First-principles data

Q: What does DFT (r2SCAN) give for Ti diffusion by exchange with a vacancy in cubic NiSi2 (nickel disilicide) in No. 225 (Ni-substitutional, in a pair with V_Ni, rich limits at Δμ_i = 0 or zero vacancy formation energy, whichever is reached first, without other compounds) (remark: this method missed its lab check; an upper bound; diffusion in real samples may be far faster)?
A: The Ni-rich activation energy for diffusion via equilibrium vacancies is 3.40 eV and the Si-rich activation energy for diffusion via equilibrium vacancies is 3.06 eV.

Q: What does PBEsol on r2SCAN geometries give for V_Ru migration in tetragonal Ru2Al3 in No. 139 (self-diffusion, μ limits set by elemental reference phases or by vacancy formation energy reaching zero, no competing compounds included) (remark: the same calculation in r2SCAN missed its lab check; diffusion in real samples may be far faster)?
A: The Ru-rich activation energy for diffusion via equilibrium vacancies is 5.50 eV and the Al-rich activation energy for diffusion via equilibrium vacancies is 3.83 eV.

Q: What does RPBE on r2SCAN geometries give for In diffusion by exchange with a vacancy in cubic TiN (titanium mononitride) in No. 225 (N-substitutional, in a pair with V_N, rich limits at Δμ_i = 0 or zero vacancy formation energy, whichever is reached first, without other compounds) (remark: the same calculation in r2SCAN missed its lab check; an upper bound; diffusion in real samples may be far faster)?
A: The Ti-rich activation energy for diffusion via equilibrium vacancies is 2.64 eV and the N-rich activation energy for diffusion via equilibrium vacancies is 4.41 eV.

Q: What does RPBE on r2SCAN geometries give for Ag migration by the vacancy mechanism in Ag in Fm-3m (self-diffusion)?
A: The diffusion activation energy at the equilibrium vacancy concentration is 1.17 eV.

Q: What does DFT (r2SCAN) give for Cr diffusion by exchange with a vacancy in hexagonal TaSi2 (tantalum disilicide) in No. 180 (Ta-substitutional, in a pair with V_Ta, rich limits at Δμ_i = 0 or zero vacancy formation energy, whichever is reached first, without other compounds) (remark: this method missed its lab check; an upper bound; a lower path may be missing; diffusion in real samples may be far faster)?
A: The Ta-rich activation energy for diffusion via equilibrium vacancies is 8.84 eV and the Si-rich activation energy for diffusion via equilibrium vacancies is 7.47 eV.

Task: estimate the RPBE on r2SCAN geometries result for Hf diffusion by exchange with a vacancy in hexagonal Zr (zirconium) in No. 194 (on the Zr sublattice, in a pair with one Zr vacancy) (remark: the same calculation in r2SCAN missed its lab check on differences between solutes).
Answer: diffusion activation energy at the equilibrium vacancy concentration 2.89 eV and activation energy of diffusion at a fixed vacancy concentration 0.84 eV

Task: estimate the DFT (r2SCAN) result for Li diffusion by exchange with a vacancy in cubic OsAl in No. 221 (Os-substitutional, in a pair with V_Os, rich limits at Δμ_i = 0 or zero vacancy formation energy, whichever is reached first, without other compounds) (remark: this method missed its lab check; an upper bound; diffusion in real samples may be far faster).
Answer: Os-rich activation energy for diffusion via equilibrium vacancies 4.11 eV and Al-rich activation energy for diffusion via equilibrium vacancies 3.22 eV

Q: What does RPBE on r2SCAN geometries give for Rh diffusion by exchange with a vacancy in cubic ZrN (zirconium mononitride) in No. 225 (Zr-substitutional, in a pair with V_Zr, rich limits at Δμ_i = 0 or zero vacancy formation energy, whichever is reached first, without other compounds) (remark: the same calculation in r2SCAN missed its lab check; diffusion in real samples may be far faster)?
A: The Zr-rich activation energy for diffusion via equilibrium vacancies is 4.35 eV and the N-rich activation energy for diffusion via equilibrium vacancies is 2.38 eV.

Task: estimate the PBEsol on r2SCAN geometries result for Au migration by the vacancy mechanism in Ti3SiC2 in P63/mmc (on Si's site, paired with a vacancy of Si) (remark: the same calculation in r2SCAN missed its lab check; diffusion in real samples may be far faster).
Answer: activation energy of diffusion with equilibrium vacancies, referenced to bulk Si 3.14 eV

Task: estimate the RPBE on r2SCAN geometries result for W diffusion by exchange with a vacancy in cubic HfC (hafnium monocarbide) in No. 225 (Hf-substitutional, in a pair with V_Hf, rich limits at Δμ_i = 0 or zero vacancy formation energy, whichever is reached first, without other compounds) (remark: the same calculation in r2SCAN missed its lab check; a lower path may be missing; diffusion in real samples may be far faster).
Answer: Hf-rich activation energy for diffusion via equilibrium vacancies 12.44 eV and C-rich activation energy for diffusion via equilibrium vacancies 11.32 eV

Q: What does DFT (r2SCAN) give for Be diffusion by exchange with a vacancy in cubic TiC (titanium monocarbide) in No. 225 (C-substitutional, in a pair with V_C, rich limits at Δμ_i = 0 or zero vacancy formation energy, whichever is reached first, without other compounds) (remark: this method missed its lab check; diffusion in real samples may be far faster)?
A: The Ti-rich activation energy for diffusion via equilibrium vacancies is 1.97 eV and the C-rich activation energy for diffusion via equilibrium vacancies is 2.77 eV.

Q: What does PBEsol on r2SCAN geometries give for Cu diffusion by exchange with a vacancy in cubic Al (aluminium) in No. 225 (on the Al sublattice, in a pair with one Al vacancy) (remark: the same calculation in r2SCAN missed its lab check on differences between solutes)?
A: The diffusion activation energy at the equilibrium vacancy concentration is 1.31 eV and the activation energy of diffusion at a fixed vacancy concentration is 0.62 eV.

Q: What does DFT (r2SCAN) give for Os diffusion by exchange with a vacancy in orthorhombic Ni2Si (dinickel silicide) in No. 62 (Ni sublattice, paired with V_Ni, lattice parameters b < a < c, rich limits at the elemental references or the onset of spontaneous vacancy formation, other compounds not considered) (remark: this method missed its lab check; diffusion in real samples may be far faster)?
A: The Ni-rich activation energy for diffusion via equilibrium vacancies is 2.72 eV and the Si-rich activation energy for diffusion via equilibrium vacancies is 1.93 eV.

Q: What does DFT (r2SCAN) give for Li diffusion by exchange with a vacancy in trigonal W2C (tungsten semicarbide) in No. 162 (W-substitutional, in a pair with V_W, rich limits at Δμ_i = 0 or zero vacancy formation energy, whichever is reached first, without other compounds) (remark: this method missed its lab check; diffusion in real samples may be far faster)?
A: The W-rich activation energy for diffusion via equilibrium vacancies is 4.44 eV and the C-rich activation energy for diffusion via equilibrium vacancies is 4.40 eV.

Task: estimate the DFT (r2SCAN) result for Hf diffusion by exchange with a vacancy in cubic PtAl2 (platinum dialuminide) in No. 225 (Al-substitutional, in a pair with V_Al, rich limits at Δμ_i = 0 or zero vacancy formation energy, whichever is reached first, without other compounds) (remark: this method missed its lab check; diffusion in real samples may be far faster).
Answer: Pt-rich activation energy for diffusion via equilibrium vacancies 1.89 eV and Al-rich activation energy for diffusion via equilibrium vacancies 3.34 eV

Q: What does PBEsol on r2SCAN geometries give for Mo diffusion by exchange with a vacancy in trigonal Ni2Al3 in No. 164 (Ni-substitutional, in a pair with V_Ni, rich limits at Δμ_i = 0 or zero vacancy formation energy, whichever is reached first, without other compounds) (remark: the same calculation in r2SCAN missed its lab check; an upper bound; diffusion in real samples may be far faster)?
A: The Ni-rich activation energy for diffusion via equilibrium vacancies is 3.61 eV and the Al-rich activation energy for diffusion via equilibrium vacancies is 2.05 eV.

Task: estimate the RPBE on r2SCAN geometries result for Rh diffusion by exchange with a vacancy in orthorhombic NiSi (nickel monosilicide) in No. 62 (initial Rh substitution on the Si sublattice with an Si vacancy, most stable pair places Rh on a Ni site, setting b < a < c, chemical-potential bounds set by the pure elements or zero vacancy formation energy, no other compounds considered) (remark: the same calculation in r2SCAN missed its lab check; may not be converged with the cell's size; an upper bound; diffusion in real samples may be far faster).
Answer: Ni-rich activation energy for diffusion via equilibrium vacancies 1.27 eV and Si-rich activation energy for diffusion via equilibrium vacancies 2.20 eV

Q: What does DFT (r2SCAN) give for K diffusion by exchange with a vacancy in hexagonal Ti2AlC in No. 194 (on the Al sublattice, in a pair with one Al vacancy) (remark: this method missed its lab check; a structure wasn't relaxed in its final electronic state; diffusion in real samples may be far faster)?
A: The activation energy of diffusion with equilibrium vacancies, referenced to bulk Al is 3.53 eV.

Task: estimate the PBEsol on r2SCAN geometries result for In migration by the vacancy mechanism in IrSi in Pnma (on Si's site, paired with a vacancy of Si, axes b < a < c, rich limits set by the pure elements or spontaneous vacancies, ignoring other compounds) (remark: the same calculation in r2SCAN missed its lab check; an upper bound; diffusion in real samples may be far faster).
Answer: Ir-rich activation energy for diffusion via equilibrium vacancies 3.36 eV and Si-rich activation energy for diffusion via equilibrium vacancies 4.81 eV